Simulation summary

| Compound | Space group | Theory | Highest polar LO phonon frequency [cm⁻¹] | measured |
|---|---|---|---|---|
| Na3BiMg2O6 | C2/m | r2SCAN meta-GGA | 617 | - |
| wurtzite beryllium oxide | - | r2SCAN meta-GGA | 1112 | zone-centre LO phonon = 1085 cm⁻¹ (wurtzite, single crystal, A1) |
| CsHS2O7 | P-1, #2 | r2SCAN meta-GGA | 2875 | - |
| SrGaAlSe4 | P4/nbm, #125 | r2SCAN and r2SCAN+rVV10 | 419 | - |
| Mg2InTaN4 | I-42m, #121 | r2SCAN meta-GGA | 786 | - |
| BaLa2ZnO5 | I4/mcm, #140 | r2SCAN meta-GGA | 626 | - |
| GeVO(PO4) | P-1 | r2SCAN+U and HSE06 | 1189 | - |
| BaSrPdF6 | Aea2, #41 | r2SCAN meta-GGA | 566 | - |
| Sr2YAlTe5 | Cmc21, #36 | r2SCAN and r2SCAN+rVV10 | 363 | - |
| Co(SO4)F | P-1, #2 | r2SCAN+U and HSE06 | 1253 | - |
| Sb2O2(SO4) | P21212, #18 | r2SCAN and r2SCAN+rVV10 | 1187 | - |
| LaV3O9 | P21/m, #11 | r2SCAN meta-GGA | 1033 | - |
| Ti2Ni2InBi | I-42d, #122 | r2SCAN meta-GGA | 274 | - |
| AuAlSe2 | Ibam | r2SCAN and r2SCAN+rVV10 | 382 | - |
| BaFe2(PO4)2 | P1, #1 | r2SCAN+U and HSE06 | 1171 | - |
| CuFeCr4S8 | F-43m | r2SCAN+U and HSE06 | 381 | - |
| InGa2F9 | P321, #150 | r2SCAN meta-GGA | 655 | - |
| In3O3N | R-3m, #166 | r2SCAN meta-GGA | 708 | - |
| MgTeO3 (magnesium tellurite) | Pnma, #62 | r2SCAN meta-GGA | 749 | - |
| Sr2InGaO5 | Cmc21, #36 | r2SCAN meta-GGA | 668 | - |
| delafossite AgRhO2 | R-3m | r2SCAN meta-GGA | 642 | - |
| melilite-type Y2Be2GeO7 | - | r2SCAN meta-GGA | 1023 | - |
| In2O(PO4) | P-1 | r2SCAN meta-GGA | 1128 | - |
| Y2CrSbO7 | Imma, #74 | r2SCAN+U and HSE06 | 784 | - |